Calculations on the (110) surface of CrAl4 (space group I4/m) (9.1 Å film) with r2SCAN+SOC yield a DOS near E_F (about ±0.2 eV) of 0.440 states/eV per atom, a largest single-site spin moment (m_max) of 2.466 μ_B and a magnitude of the largest atomic orbital magnetic moment of 0.005 μ_B. With DFT-PBEsol, we obtain for the (001) surface of Ta5Nb6Pd (space group Immm) (20.6 Å film) a DOS near E_F (about ±0.2 eV) of 1.056 states/eV per atom. With r2SCAN+D3(BJ)+SOC, we obtain for GeSeTe (space group C2/m, #12) a DOS near E_F (about ±0.2 eV) of 0.343 states/eV per atom. With DFT-PBEsol, we obtain for a (100)-oriented film of Hf2In5 (thickness ≈ 10 Å) a DOS near E_F (about ±0.2 eV) of 0.733 states/eV per atom. With DFT-r2SCAN, we obtain for the (11-20) surface of CoPtNi3 (space group R3m) (5.1 Å film) a DOS near E_F (about ±0.2 eV) of 0.910 states/eV per atom, a spin polarisation near the Fermi level of -54.64 % and a largest single-site spin moment (m_max) of 2.055 μ_B. Calculations on Si3CSn2 (space group Cm, #8) with MS1 yield a DOS near E_F (about ±0.2 eV) of 0.040 states/eV per atom. With DFT-r2SCAN, we obtain for a CeCoSb2(100) slab (space group P4/nmm, #129) (t_film = 4.3 Å) (remark: doubtful) a DOS near E_F (about ±0.2 eV) of 0.902 states/eV per atom. With rev-vdW-DF2, we obtain for a CsCl-type LuCd(110) slab (space group Pm-3m, #221) (t_film = 10.2 Å) a DOS near E_F (about ±0.2 eV) of 1.212 states/eV per atom. With DFT-PBEsol, we obtain for a ScPt2Si(010) slab (space group Cmcm, #63) (t_film = 4.9 Å) a DOS near E_F (about ±0.2 eV) of 0.537 states/eV per atom. Calculations on a Hf2TaC2N(11-20) slab (space group P3m1, #156) (t_film = 9.6 Å) with LDA (VWN) yield a DOS near E_F (about ±0.2 eV) of 0.352 states/eV per atom. With DFT-PBEsol, we obtain for Sc2AgGa2 (space group P4/mbm, #127) a DOS near E_F (about ±0.2 eV) of 0.648 states/eV per atom, a shear modulus (VRH average) of 56.03 GPa, an E_VRH of 139.8 GPa, a C11 of 163.3 GPa, a C12 of 53.02 GPa and a C13 of 70.54 GPa. Calculations on a VCrRuGa(110) slab (space group F-43m, #216) (t_film = 4.2 Å) with DFT-r2SCAN (remark: doubtful) yield a DOS near E_F (about ±0.2 eV) of 0.585 states/eV per atom, a spin polarisation near the Fermi level of -17.62 % and a largest single-site spin moment (m_max) of 3.293 μ_B. Calculations on a La2Cu3Ga6(10-10) slab (space group P-62m, #189) (t_film = 13.1 Å) with DFT-PBEsol yield a DOS near E_F (about ±0.2 eV) of 0.572 states/eV per atom. With r2SCAN+rVV10, we obtain for a Pt2PdIn4(10-11) slab (space group R-3m, #166) (t_film = 10.8 Å) (remark: doubtful: the k-mesh, or the interpolation on it, may be too coarse) a DOS near E_F (about ±0.2 eV) of 0.404 states/eV per atom. Calculations on YZr2Ga (space group Cmcm, #63) with DFT-r2SCAN yield a DOS near E_F (about ±0.2 eV) of 1.046 states/eV per atom. With DFT (LDA), we obtain for Au2Cu2Sn (space group P4/mbm) a DOS near E_F (about ±0.2 eV) of 0.249 states/eV per atom. Calculations on Zr2BTe (space group P63/mmc, #194) with DFT-PBEsol yield a DOS near E_F (about ±0.2 eV) of 0.526 states/eV per atom, a shear modulus (VRH average) of 84.06 GPa, an E_VRH of 206.8 GPa, a C11 of 206.6 GPa, a C12 of 76.28 GPa and a C13 of 86.35 GPa. Calculations on a RhIn2(111) slab (space group Fm-3m, #225) (t_film = 10.9 Å) with rMS-RPBEl yield a DOS near E_F (about ±0.2 eV) of 0.568 states/eV per atom. Calculations on an YbNiGa(001) slab (space group Pnma, #62) (t_film = 3.7 Å) with SOGGA yield a DOS near E_F (about ±0.2 eV) of 0.676 states/eV per atom. Calculations on a Nb3Ru4Cu(100) slab (space group I4/mmm, #139) (t_film = 8.8 Å) with DFT-HSE06 yield a DOS near E_F (about ±0.2 eV) of 0.449 states/eV per atom. Calculations on Rh2CoSe6 (space group C2/m) with HISS yield a DOS near E_F (about ±0.2 eV) of 0.175 states/eV per atom. Calculations on a CaNi4Sn2(101) slab (space group I4/mcm, #140) (t_film = 5.4 Å) with DFT (LDA) yield a DOS near E_F (about ±0.2 eV) of 0.848 states/eV per atom. Calculations on a PtCu2(10-10) slab (space group P-3m1, #164) (t_film = 9.2 Å) with rVV10 yield a DOS near E_F (about ±0.2 eV) of 0.537 states/eV per atom. Calculations on the (110) surface of RhPt (space group I41/amd) (9.5 Å film) with rev-vdW-DF2 yield a DOS near E_F (about ±0.2 eV) of 1.731 states/eV per atom. Calculations on Mn8Co (space group I4/mmm) with DFT-PBEsol (remark: not the ground state; doubtful: the cells may be in different spin or electronic states, so their differences needn't come from the stated change) yield a DOS near E_F (about ±0.2 eV) of 1.570 states/eV per atom. With DFT-r2SCAN, we obtain for a VGe(001) slab (space group P213, #198) (t_film = 4.8 Å) a DOS near E_F (about ±0.2 eV) of 0.672 states/eV per atom. With r2SCAN+D3(BJ), we obtain for Ti8Ta (space group I4/mmm, #139) a DOS near E_F (about ±0.2 eV) of 1.458 states/eV per atom. Calculations on a L12 YbIn3(111) slab (t_film = 13.2 Å) with r2SCAN+SOC yield a DOS near E_F (about ±0.2 eV) of 2.179 states/eV per atom. Calculations on a RuRh2Pd(11-20) slab (space group R-3m, #166) (t_film = 4.0 Å) with HSE12 yield a DOS near E_F (about ±0.2 eV) of 0.560 states/eV per atom. Calculations on a (010)-oriented film of Nb2C (thickness ≈ 8 Å) with DFT-PBEsol yield a DOS near E_F (about ±0.2 eV) of 0.713 states/eV per atom. With DFT-HSE06, we obtain for a Zr4ZnInC2(11-20) slab (space group P-6m2, #187) (t_film = 5.0 Å) a DOS near E_F (about ±0.2 eV) of 0.547 states/eV per atom. With DFT (LDA), we obtain for Zr2CS MAX phase a DOS near E_F (about ±0.2 eV) of 0.221 states/eV per atom.